Simulation summary

reaction Ni(CH2CHCH2)(Cp)* → Ni(CH2CHCH2)* + (Cp)* on Ni/Si-terminated NiSi(010) (axes b < a < c) by optB88-vdW//rev-vdW-DF2 (remark: this method puts whole depositions too far uphill) -> reaction energy E_rxn, non-interacting separate adsorbates -2.09 eV
thermal ALD of Rh films on a Rh(111) substrate by alternating pulses of (EtCp)Rh(CHD) and CH₃CH₂OH, doses: 10 Pa for 2 s then 100 Pa for 10 s, with 5 s purges, chd: 1,3-cyclohexadiene by a mean-field microkinetic model on RPBE//rev-vdW-DF2 (worse than guessing on published processes) (remark: this model missed its lab check; the model has no sink for the precursor's carbon, so any that stays limits growth; no growth of Rh; that may be false, as this functional puts deposition too far uphill) -> net Rh growth per cycle at 100 °C 0.00 atoms/nm², net Rh growth per cycle at 200 °C 0.00 atoms/nm², net Rh growth per cycle at 300 °C 0.00 atoms/nm², net Rh growth per cycle at 400 °C 0.00 atoms/nm²
Ru (0001), bare, reaction CH3S* → CH3* + S* at a full inhibitor layer of methanethiol (bound by MeSH → CH3S* + ½ H2; 6.3 per nm²), cell footprint 1.57 nm² by r2SCAN+rVV10 (remark: this method missed its lab check on layers' densities and losses; the products may lie far above their lowest places) -> ΔE_r (products adsorbed on the surface) -0.09 eV
ScZn12 (space group I4/mmm), r2SCAN structure by LAK -> ballistic conductance per unit area across the (001) plane 0.604 ×10¹⁵ S/m², ballistic conductance per unit area across the (100) plane 0.382 ×10¹⁵ S/m², ballistic conductance per unit area across the (110) plane 0.402 ×10¹⁵ S/m², ballistic conductance per unit area across the (101) plane 0.558 ×10¹⁵ S/m², ballistic conductance per unit area across the (111) plane 0.529 ×10¹⁵ S/m²
CsHg (space group P1̄), structure optimized with r2SCAN, axes chosen so that c > b > a by r2SCAN + Boltzmann transport with a constant mean free path (remark: this method missed its lab check; the mean Hall coefficient's sign depends on the scattering that is assumed; the bands' parts of the mean Hall coefficient nearly cancel, so unequal scattering could change even its sign) -> orientation-averaged normal Hall coefficient at 295 K (low field, negative for n-type conduction) 2.02 ×10⁻¹⁰ m³/C
a-InGaZnO (In:Ga:Zn = 3:1:1), Zn atom (bonded to 4 O; to 5 O without the defect; 2.56 Å from the defect) at an O vacancy holding one H (charge -1; as H on metal; the missing O was bonded to 2 In and 2 Zn; nearest metals Zn at 2.0 Å, In at 2.3 Å, In at 2.4 Å, Ga at 2.5 Å and Zn at 2.6 Å) by r²SCAN (remark: such values missed their lab check; a learned potential made the glass; it may ionize in a larger cell; metals trap two of the electrons, and in HSE06 such forms are almost never as stable as charge +1) -> ⁶⁷Zn quadrupole coupling constant (C_Q) 15.2 MHz, quadrupolar asymmetry 0.61
•Si≡(Ge,O,Si) dangling bond near the interface of the HfO₂/SiO₂/Si₀.₇₅Ge₀.₂₅(001) stack with the Si₀.₇₅Ge₀.₂₅ strained to Si, d = 0.6 Å into Si₀.₇₅Ge₀.₂₅, measured from interface 1 (SiO₂ on the upper (001) face of Si₀.₇₅Ge₀.₂₅) by HSE (remark: one site in one model; this method failed its lab check on Si and SiC) -> +1/0 trap level above the Si₀.₇₅Ge₀.₂₅ valence band edge 0.27 eV, trap level (+1/0) below E_C of Si₀.₇₅Ge₀.₂₅ 0.64 eV, E(+1/0) − E_V, with E_V of amorphous SiO₂ 4.49 eV, (+1/0) charge transition level below the CBM of amorphous SiO₂ 2.99 eV, E(+1/0) − E_V, with E_V of amorphous HfO₂ 3.72 eV, (+1/0) charge transition level below the CBM of amorphous HfO₂ 1.83 eV
3C-SiC, pair made of substitutional P on the Si site and a C vacancy, 3C polytype, charge +2, C3v symmetry, atom: the defect's P, with 3 C as neighbours by PBEsol at r2SCAN's lattice -> highest single-atom vibrational wavenumber with all other atoms frozen 455 cm^-1
gaseous SiMe2(OiPr), name: isopropoxodimethylsilicon by PBE0-D3(BJ)//ωB97X-D3(BJ) (remark: not checked against measurements) -> vertical ionization energy 7.09 eV, adiabatic ionization potential 5.87 eV, vertical electron affinity 0.23 eV, EA_ad 0.85 eV, vertical detachment energy of the anion 1.49 eV
first intermediate in the aqueous cleavage of the Si-Ge bond of Si(GeH3)(OH)2-GeH3 (a cluster model of SiGe) by OH⁻ with N(CH3)4⁺, 3 further explicit waters, etchant at 1 mol/L, its parts already together, associative path; at this point: adduct by ωB97M-V/SMD//B3LYP-D4 -> WBI(Si–Ge_leaving) 0.64, charge of the central Si in Knizia's intrinsic atomic orbital scheme 1.33 e, partial charge on the leaving germanium from intrinsic atomic orbital analysis -0.08 e
a-InGaZnO (In:Ga:Zn = 1:2:1), O atom (neighbours Ga at 1.82 Å (which has 4 O), In at 2.11 Å (5 O), In at 2.14 Å (4 O); 3.98 Å from the defect) at an O vacancy holding one H (charge 0; as H on metal; the missing O was bonded to 1 In, 1 Ga and 1 Zn; nearest metals Ga at 1.8 Å, In at 2.1 Å, Zn at 2.5 Å, Ga at 2.9 Å and Zn at 3.1 Å) by LAK on r2SCAN geometries (remark: a learned potential made the glass; it may ionize in a larger cell; this form is never the stable one in HSE06) -> N_s↑ − N_s↓ in the atom's PAW sphere 0.011 electrons, p-electron spin moment of the atom within its PAW sphere 0.044 electrons
gas-phase dissociative electron attachment e⁻ + acac → CH3C(O)CHCO + CH3⁻, parent molecule: the neutral radical of the acetylacetonato ligand by ωB97M-V//ωB97X-D3(BJ) (remark: not checked against measurements) -> thermochemical onset at 0 K 1.17 eV